Computed values

HoAl3(BO3)4 (R32), (01-12) surface, ending in O over AlBO (out of HoAlB2O2), O and O, from the bulk band edges
functional: r²SCAN
remark: 4f levels left out
ionization potential: 7.75 eV

3R-silver indium oxide, (01-12) facet, outermost layer O, subsurface AgIn, from the bulk band edges
functional: HSE
ionization potential: 6.24 eV

cadmium sulfide (No. 160), (01-12) facet, outermost layer a half-occupied layer of S, subsurface Cd, from the bulk band edges
functional: HSE
ionization potential: 7.21 eV
expt.: CdS (P63mc): ionisation energy 7.21 eV

Ag2Nb4O11 (No. 167), (10-14) facet, outermost layer O, subsurface Ag, from the bulk band edges
functional: r²SCAN
ionization potential: 6.58 eV

CsMnI3 (P63/mmc), (10-11) surface, ending in half a plane of I over Mn, from the bulk band edges
functional: r2SCAN+U+rVV10
ionization potential: 6.67 eV

SrNiRuO6 (No. 5), (021) facet, outermost layer O, subsurface O and Ni, from the bulk band edges
functional: r2SCAN+U
ionization potential: 5.99 eV

infinite-layer CaCuO2, (100) facet, outermost layer CuO, subsurface CaO, from the bulk band edges
functional: r²SCAN
ionization potential: 5.70 eV

LaTa3O9 (No. 62), (001) facet, outermost layer 2 Ta, subsurface O, from the bulk band edges
functional: HSE
ionization potential: 6.61 eV

α-Ca(BH4)2 (Fddd), (011) surface, ending in H over B, 3 H and Ca, from the bulk band edges
functional: HSE
ionization potential: 8.91 eV

zinc cyanamide (No. 122), (310) facet, outermost layer Zn, subsurface N, a half-occupied layer of C2N4, C, Zn, N and Zn, from the bulk band edges
functional: HSE
ionization potential: 6.68 eV

rhombohedral K2Sn2O3, (0001) facet, outermost layer a half-occupied layer of K, subsurface Sn, from the bulk band edges
functional: r²SCAN
ionization potential: 2.57 eV

Bi5Nb2O12 (No. 12), (10-1) facet, outermost layer O, subsurface O and Bi, from the bulk band edges
functional: HSE
ionization potential: 3.89 eV

Mg4Se3S (No. 31), (010) facet, outermost layer Mg2Se2, subsurface Mg2SeS, from the bulk band edges
functional: r2SCAN+rVV10
ionization potential: 6.66 eV

Rb5InPb8 (No. 166), (10-11) facet, outermost layer a half-occupied layer of Rb, subsurface Rb and Pb, from the bulk band edges
functional: r²SCAN
ionization potential: 2.41 eV

Cu4Mo5O17 (No. 2), (001) facet, outermost layer Cu, subsurface O, a half-occupied layer of O and O, from the bulk band edges
functional: r²SCAN
ionization potential: 5.80 eV

β-iron tetraphosphide, (001) facet, outermost layer P, subsurface P and Fe, from the bulk band edges
functional: HSE
ionization potential: 6.23 eV

gadolinium aluminate (No. 74), (121) facet, outermost layer 2 O, subsurface O, from the bulk band edges
functional: r²SCAN
ionization potential: 7.09 eV

SrGaH5 (No. 62), (100) facet, outermost layer 3 H, subsurface Ga, 2 H, Sr, Sr, 2 H, Ga, H, 2 H and 3 H, from the bulk band edges
functional: HSE
ionization potential: 6.54 eV

BiIrSe (P213), (100) surface, ending in BiSe over Ir, from the bulk band edges
functional: HSE
ionization potential: 5.22 eV

Li4SeO5 (No. 15), (110) facet, outermost layer Li, subsurface O, from the bulk band edges
functional: HSE
ionization potential: 6.88 eV

WMo2O6 (No. 136), (001) facet, outermost layer Mo, subsurface 2 O, from the bulk band edges
functional: r2SCAN+U
ionization potential: 3.68 eV

SrAlSiH (No. 156), (11-20) facet, outermost layer SrAlSiH, subsurface SrAlSiH, from the bulk band edges
functional: r²SCAN
ionization potential: 4.10 eV

CuMg2(PO4)2 (No. 2), (011) facet, outermost layer Mg, subsurface O, from the bulk band edges
functional: HSE
ionization potential: 8.02 eV

Ba2VO4 (No. 139), (100) facet, outermost layer Ba2VO4, subsurface Ba2VO4, from the bulk band edges
functional: r2SCAN+U
ionization potential: 3.06 eV